At the RPBE at r2SCAN's lattice level, Zr(Ga)-H(i) in monoclinic gallium sesquioxide (charge 0, at a 6-fold site of Ga, Cs symmetry, local vibrational mode: the 3rd highest of 3) shows a harmonic wavenumber (80-site cell, one k-point) of 1135 cm-1.
At the HSE06 on r2SCAN geometries level, an O atom (bonded to 2 Ga and 1 Zn; 2.68 Å from the defect) at an O vacancy holding one H (charge +1; as H on metal; the missing O was bonded to 1 Ga and 3 Zn; nearest metals Zn at 1.6 Å, Ga at 2.3 Å, Zn at 2.5 Å, Ga at 3.0 Å and Zn at 3.2 Å) in In-Ga-Zn oxide (amorphous, 1:3:6 metal atomic ratio) (remark: such values missed their lab check; a learned potential made the glass) shows a quadrupole coupling C_Q of ¹⁷O of 3.86 MHz.
According to r2SCAN ΔSCF on r2SCAN+rVV10 geometries, a surface O atom (bonded to Zn and Ga, and to Sn of the adsorbate; 0.5 Å below the adsorbate-free surface's top heavy atom) beside the adsorbed product of the step O-Sn(iPr)(NMe2)2* + H2O → O-Sn(iPr)(NMe2)(OH)* + HNMe2 (earlier: Sn(iPr)(NMe2)3 binds at O-H and loses NMe2 as HNMe2) on a-InGaZnO4 with OH coverage of 6.9 nm⁻² (surface coverage 0.86 nm⁻²) (remark: its lab check passed, but had no case like this; one small patch, and a learned potential made the glass; the surface is metastable, as it has a lower form; the product may have lower forms) has a core-level O 1s binding energy (from the vacuum level of the adsorbate-free surface, calibrated to one measured line) of 534.74 eV, a core-level O 1s binding-energy shift (relative to the substrate's own line) of 0.19 eV, an initial-state part of the O 1s shift (relative to the substrate's own line) of -0.10 eV and a final-state (screening) part of the O 1s shift (relative to the substrate's own line) of 0.29 eV.
At the r2SCAN level, an In atom (bonded to 6 O at 2.09 to 2.47 Å) in amorphous In-Ga-Zn oxide (In:Ga:Zn = 2:1:3) (defect-free, quenched sample 6) (remark: such values missed their lab check, which had only other elements; a learned potential made the glass; the sign means little, as η is near 1) shows a quadrupole coupling C_Q of ¹¹⁵In of 125 MHz and a field-gradient asymmetry η of 0.92.
According to PBEsol on r2SCAN+rVV10 geometries, a CaTiO3–CaZrO3 perovskite superlattice with (111) orientation (repeat unit of 3 + 1 cation layers, cell fully relaxed in P21/c, pseudocubic a, b, c from shortest to longest) (remark: not checked against measurements) has a mean Born effective charge of Zr along a of 6.43 e, a mean Born effective charge of Zr along b of 6.46 e, a mean Born effective charge of Zr along c of 6.46 e, a mean Born effective charge of O along a of -3.02 e, a mean Born effective charge of O along b of -3.02 e and a mean Born effective charge of O along c of -3.02 e.
According to G0W0@ωB97X-D3(BJ)//ωB97X-D3(BJ), gaseous SiMe2I (name: iododimethylsilicon) (remark: not checked against measurements) has a binding energy of occupied level 1 (counted from the highest, with levels of like energy grouped) of 7.9 eV, a binding energy of occupied level 2 (counted from the highest, with levels of like energy grouped) of 9.6 eV, a binding energy of occupied level 3 (counted from the highest, with levels of like energy grouped) of 9.8 eV, a binding energy of occupied level 4 (counted from the highest, with levels of like energy grouped) of 10.1 eV, a binding energy of occupied level 5 (counted from the highest, with levels of like energy grouped) of 11.1 eV and a binding energy of occupied level 6 (counted from the highest, with levels of like energy grouped) of 11.4 eV.
According to DD-r2SCAN, Ca(Hf)-F(i) in monoclinic hafnium(IV) oxide (P2_1/c) (overall spin moment 1 μB when the defect charge is -2, 0 μB when it is -3, metastable arrangement when it is -3) (remark: one charge is never the lowest (negative U)) has a mass-weighted displacement ΔQ between the charge states (-2/-3) of 3.42 amu^½ Å and a largest displacement of an atom between the charge states (-2/-3) of 0.37 Å.
At the r2SCAN+rVV10 level, the etch step (*Si)(*SiH)2Si• + HF(g) → (*Si)(*SiH)2SiF + H(g) (the dangling bond taking F from HF) on Si(110), with one H on each top Si atom (1.25 nm² cell) shows a length of the new Si-F bond in the product of 1.62 Å.
According to LAK ΔSCF on r2SCAN geometries, an O atom (of a hydroxyl; neighbours Ga at 2.01 Å (which has 5 O), Ga at 2.11 Å (5 O), Zn at 2.19 Å (4 O); H at 0.967 Å; 0.97 Å from the defect) at interstitial H (charge -1; as a hydroxyl; nearest metals Ga at 2.5 Å, Zn at 2.6 Å, Ga at 2.7 Å, Zn at 2.8 Å and Ga at 3.0 Å) in amorphous Ga-Zn mixed oxide with a molar Ga-to-Zn ratio of 5:1 (remark: a learned potential made the glass; metals trap two of the electrons; without the cell's charged background, about 0.2 eV higher per unit of positive charge) has a core-level O 1s binding-energy shift (relative to its element's mean in the defect-free film) of 0.83 eV.
According to r2SCAN, He interstitial migration in VSi2 (vanadium disilicide) (P6_222) (highest-lying saddle-point configuration for helium migration in the [001] direction, with 1 V and 1 Si beside the migrating atom) has a Bader charge of He of -0.17 e and a Bader volume of He of 3.6 Å³.
According to r2SCAN, Cl substituting for Ni at the coincidence interface of Si-terminated NiSi2(111) with Ta-terminated WC-type TaN(0001) (solute coverage 1 atom per 0.88 nm², 7:12 coincidence cell, 10.9° rotation, TaN strained -1% and -1%) (remark: not checked against measurements; an idealized interface, with no sites tried inside the TaN; the host has moments that may be an artifact; the conductor would break within itself first) has a free-surface segregation energy from a substitutional site in bulk NiSi2 (negative if bound) (solute on the TaN fracture surface) of -7.05 eV.
At the HSE06 level, O_i near the a-HfO2/a-InGa3Zn2O8 interface (0.7 Å from interface 1 in a-HfO2, bonded to 2 O for q = +2 and to 2 Hf + 2 Zn for q = -2) (remark: one site in one model) shows a net spin moment (charge state -2) of 0.00 μB, a length of the O atom's shortest bond, to Zn (charge state -2) of 1.929 Å and an intrinsic atomic orbital (IAO) charge of the O atom (charge state -2) of -1.07 e.
At the RPBE//rev-vdW-DF2 level, adsorbed N2O on Ir(111) with preadsorbed PF3 at 2.9 per nm² (in-plane cell area 1.03 nm²) (remark: the same calculation in rev-vdW-DF2 missed its lab check on clean surfaces) shows an adsorption energy (negative if bound) of 0.27 eV and a change in adsorption energy from the clean surface (positive if weaker) of 0.01 eV.
According to r2SCAN+rVV10 on rescaled r2SCAN geometries, vacancy-trapped chlorine in Ag (metallic silver) (Fm-3m) (nearest neighbors of Cl: 12 Ag) (remark: not checked against measurements) has a binding energy of interstitial Cl to the vacancy (positive if they attract, without zero-point energy) of 3.12 eV and a binding energy of interstitial Cl to the vacancy (positive if they attract, with zero-point energy from r2SCAN) of 3.14 eV.
At the rev-vdW-DF2 level, decomposition of SiCl4* to SiCl3* + Cl* on Ru/Si-terminated RuSi(110) in the CsCl structure type, preloaded with 12.3 O/nm² (in-plane cell area 0.97 nm²) (remark: this method missed its lab check on clean surfaces' barriers; the layer has a lower arrangement that the search missed; the surface itself rearranges; counts from the reactant's rearranged layer; the search may have missed a lower arrangement of the layer; may include a further rebuilding of the surface; only an estimate, as no saddle converged; DFT didn't follow the whole path) shows an energy of the transition state relative to the gas-phase reactant of 1.68 eV.
According to TASK on r2SCAN geometries, Si-doped AlP (F-43m, 7.6×10²⁰ cm⁻³, 3.12% of Al sites substituted) (regularly spaced neutral dopants, constrained to the pristine r2SCAN cell, no SO coupling) (remark: not checked against measurements) has a Fermi level above the conduction band edge of 0.341 eV.
According to r2SCAN, an O atom (neighbours In at 2.10 Å (which has 5 O), In at 2.12 Å (4 O), Zn at 2.18 Å (4 O), In at 2.27 Å (5 O); 2.89 Å from the defect) at an O vacancy (charge 0; the missing O was bonded to 3 In and 1 Zn; nearest metals In at 1.2 Å, In at 2.2 Å, In at 2.4 Å, Zn at 2.6 Å and In at 3.6 Å) in amorphous In-Zn mixed oxide with a molar In-to-Zn ratio of 2:1 (remark: such values missed their lab check; a learned potential made the glass; it may ionize in a larger cell) has a quadrupole coupling C_Q of ¹⁷O of 1.78 MHz and a field-gradient asymmetry η of 0.64.
At the r2SCAN level, the point defect K(i) in C-type scandium sesquioxide shows a Bader charge of the K atom (defect charge +1) of 0.72 e and a Bader charge of the K atom (defect charge 0) of 0.72 e.
At the PBEsol level, the band of the bend of OH bonded to Si (mixed with the Si-O stretch of OH bonded to Si; motion of the slab's own bonds; the lower in wavenumber of 2 such; 4 modes per cell) at the reacting site after the step O-H* + MoOCl4 → O-MoOCl3* + HCl on α-cristobalite SiO2(101) surface with 4.9 single silanol groups per nm² (in-plane cell area of 1.6 nm²) (remark: such values missed their lab check in r2SCAN+rVV10; the product may have lower forms) shows a harmonic wavenumber (intensity-weighted mean) of 876 cm-1.
At the PBEsol level, V at the Σ11 (332)[1-10] symmetric tilt grain boundary in bcc Mo (one solute per 0.93 nm² of boundary area) (remark: the same calculation in r2SCAN missed its lab check) shows a segregation energy from a substitutional site in bulk Mo (negative if bound) (most stable site) of 0.06 eV.
According to HSE06, Mg_Al point defect close to the interface of amorphous Al2O3 on amorphous InGaZnO4 (0.5 Å from interface 2 in a-Al2O3, coordinated by 4 O) (remark: one site in one model) has a net spin moment (charge state 0) of 1 μB, a length of the Mg atom's shortest bond, to O (charge state 0) of 1.865 Å, an intrinsic atomic orbital (IAO) charge of the Mg atom (charge state 0) of 1.69 e and a largest Hirshfeld spin of one atom, on O (charge state 0) of 0.50 μB.
At the transition-state theory on r2SCAN+rVV10 level, the ligand transfer F* + TiCl4 → Cl* + TiFCl3, which hands Cl to a top La atom (originally bonded to 9 F; already with 2 Cl in place of as many F) on LaF3 surface with (0001) orientation (surface area of 1.33 nm² per cell) (remark: this method missed its lab check on barriers; a higher saddle may lie on the way; other bonds change too; the products lie above the transition state) shows a log10 of the rate constant of crossing the barrier in s⁻¹ (from the adsorbed state, 150 °C) of 9.2, a log10 of the rate constant of crossing the barrier in s⁻¹ (from the adsorbed state, 250 °C) of 9.9 and a log10 of the rate constant of crossing the barrier in s⁻¹ (from the adsorbed state, 350 °C) of 10.4.
According to r2SCAN+rVV10, a C atom (bonded to O and Mo; one of 3 alike) of intact adsorbed Mo(CO)6 on bare Pt(111) (coverage 0.94 per nm²) (remark: at best metastable, as a reacted form is lower) has a bond length C-O of 1.14 Å, a bond length C-Mo of 2.00 Å and a height above the adsorbate-free surface's top heavy atom of 3.8 Å.
At the TASK on r2SCAN+rVV10 geometries level, a short-circuited Ag(001)/wurtzite AlN(0001)/Ag(001) capacitor (single-domain film of 8 cation layers, abrupt interfaces, fcc-Ag coherently strained to the film) (remark: not checked against measurements; the electrode is strained by up to 7.0%; an electrode reconstructed) shows an out-of-plane electric field in the film (negative if it opposes the polarization) of -9.8 MV/cm.
At the r2SCAN on HSE06 geometries level, the point defect Mn(Ti) in rutile titanium(IV) oxide (P4_2/mnm) (charge +1, spin 2, about C1 symmetry, nucleus: O with 3 Ti at 1.94 to 1.99 Å, 4.13 Å from the atom with the most spin, mean of 4 alike) (remark: a lower, rearranged state exists; in a test radical the isotropic part was over 25% off the all-electron value) shows an isotropic ¹⁷O hyperfine coupling a of -1.43 MHz and an axial ¹⁷O hyperfine coupling b (A∥ = a + 2b) of -1.37 MHz.
According to rev-vdW-DF2, solid Ti2(thd)2(OiPr)6 (P-1 molecular solid, Z(prim) = 1, packing assumed isostructural with the Hf analogue (hypothetical), ordered approximant of a disordered structure) has a mean Ti-O bond length of 1.981 Å, a mean bridged Ti-Ti distance of 3.251 Å, a shortest intermolecular H-H contact of 2.18 Å, a shortest intermolecular C-H contact of 2.96 Å and a shortest intermolecular C-C contact of 3.62 Å.
According to harmonic transition-state theory on rev-vdW-DF2, dissociation of adsorbed SiHCl3 into adsorbed SiCl3 and adsorbed H on Ni-terminated δ-Ni2Si(100), axes ordered b < a < c, at a PF3 precoverage of 2.9 nm⁻² (in-plane cell area 1.05 nm²) (remark: this method missed its lab check on clean surfaces' barriers; the layer rearranges into a higher form than its reference, and a lower one may exist; an adsorbed state may be short-lived; it may split as it lands) has a log10 of the forward rate constant in s⁻¹ (200 °C) of 12.9, a log10 of the forward rate constant in s⁻¹ (300 °C) of 13.0 and a log10 of the forward rate constant in s⁻¹ (400 °C) of 13.0.
According to optB88-vdW//rev-vdW-DF2, the step SiH3N(CH3)2* → N(CH3)2* + SiH3* on the (100) surface of CoSi, Co/Si-terminated, precovered with 0.6 iPr-dad per nm² (1.56 nm² cell, iPr-dad: 1,4-diisopropyl-1,4-diazabutadiene) (remark: the same calculation in rev-vdW-DF2 missed its lab check on clean surfaces' barriers; only an estimate, as no saddle converged; the clean surface's cell may differ in width) has an energy of the transition state less that on the clean surface, both relative to the gas of 0.03 eV.
At the optB86b-vdW on r2SCAN geometries level, Ti in solid solution in IrO2 (iridium(IV) oxide) (P4_2/mnm) (element-rich limits at μ_i = μ_i(pure element) or where a vacancy formation energy reaches zero, other compounds neglected) (remark: not checked against measurements; this route is in doubt) shows an equilibrium activation energy of diffusion as an interstitial, from its most stable site (Ir-rich) of 4.82 eV and an equilibrium activation energy of diffusion as an interstitial, from its most stable site (O-rich) of 7.66 eV.
At the r2SCAN level, an O atom (bonded to 1 In, 1 Ga and 1 Zn; 3.04 Å from the defect) at an O vacancy (charge +2; the missing O was bonded to 2 In and 1 Ga; nearest metals In at 2.3 Å, Ga at 2.6 Å, In at 2.8 Å, Zn at 3.0 Å and In at 3.8 Å) in In-Ga-Zn oxide (amorphous, 4:1:1 metal atomic ratio) (remark: such values missed their lab check; a learned potential made the glass) shows a quadrupole coupling C_Q of ¹⁷O of 5.32 MHz and a field-gradient asymmetry η of 0.74.
According to optB88-vdW//rev-vdW-DF2, surface decomposition of PH3* to PH2* + H* on the Al termination of Ni2Al3(10-11) (remark: not checked against measurements) has a reaction energy (each species adsorbed separately) of -1.18 eV.
According to rev-vdW-DF2, Al(Me-amd)(C2H5)2 adsorbed on Al/Cu-terminated η2-CuAl(001) (axes b < c < a) (Me-amd: N,N'-dimethylacetamidinate) has a shortest bond from adsorbate N to surface Al of 2.00 Å, a shortest bond from adsorbate C to surface Al of 2.07 Å, a longest Al-C bond length within the adsorbate of 2.50 Å, a longest C-C bond length within the adsorbate of 1.54 Å, a longest Al-N bond length within the adsorbate of 2.00 Å and a longest C-N bond length within the adsorbate of 1.56 Å.